DFT results

## Ag1 Li1, (10-10)-oriented film, slab thickness of about 8 Å
DFT (PBE) results
lattice constant a: 2.935 angstrom
lattice parameter b: 8.898 angstrom
mean nearest-neighbour distance: 2.729 angstrom
geometric thickness (center to center of the outermost atoms): 7.107 angstrom

## zinc-blende calcium sulfide, substitutional phosphorus on the sulfur site, site fraction 1/16
DFT (r2SCAN) results
total magnetization of the cell: 1 μ_B
largest atomic spin magnetic moment: 0.527 μ_B

## wurtzite GaN [P63mc], neutral Cu interstitial, 36-atom cell, Ga-rich
DFT (PBEsol) results
E_form: 5.65 eV

## MoSi2-type Hf2Cu, substitutional zirconium on the hafnium site, 5.56% Zr-doped, under -0.8% (001) epitaxial strain
DFT (r2SCAN) results
D(E) averaged from about 0.4 eV below to about 0.4 eV above EF: 0.508 states/eV per atom

## WMoTe2Se2, sheet
LAK results
remark: doubtful: it includes the strain energy of another functional's geometry
mixing energy relative to isostructural WMoSe4 and WMoTe4 sheets: 10.85 meV atom⁻¹

## Na3AsSe3 [P213], S substituting for Se, 1 in 12
PBEsol0 results
calculated largest eigenvalue gap in the neighborhood of the Fermi level: 3.675 eV
calculated energy gap between occupied and unoccupied states: 3.675 eV

## Ni1 Si3 Y1(100) slab [Cmmm], 3.9-Å-thick slab
DFT (r2SCAN) results
remark: doubtful: it includes the strain energy of another functional's geometry
surface energy: 1.59 J/m²

## ordered Al0.25Ga0.75Te, atomically thin sheet
DFT (r2SCAN) results
mixing energy relative to isostructural AlTe and GaTe sheets: -9.020 meV atom⁻¹

## MnP-type palladium monosilicide(100) slab [Pnma], 8.3-Å-thick slab
MACE-MPA-0 (machine-learned potential) results
surface energy: 1.49 J/m²

## ordered Ta2.5Nb0.5CN2 [Imm2]
PET-OMat-S (machine-learned potential) results
polycrystalline transverse sound velocity: 3.666 km s⁻¹
Debye temperature from elastic constants: 533.2 K

## C2 Ga1 Nb1 [P6_3mc], neutral gallium vacancy defect, supercell of 32 atoms
HSE03 results
remark: doubtful: the moment doesn't fit the electron count, so bands are partly filled on this k-mesh
calculated largest eigenvalue gap in the neighborhood of the Fermi level: 0.287 eV
calculated energy gap between occupied and unoccupied states: 0.000 eV
total magnetization of the cell: 1.499 μ_B
largest atomic spin magnetic moment: 0.184 μ_B

## ordered Ge0.5Si2.5N4 [I-4], substitutional aluminum on the silicon site (site 2 of 2), site fraction 1/10
DFT (LDA) results
calculated largest eigenvalue gap in the neighborhood of the Fermi level: 2.982 eV
calculated energy gap between occupied and unoccupied states: 0.000 eV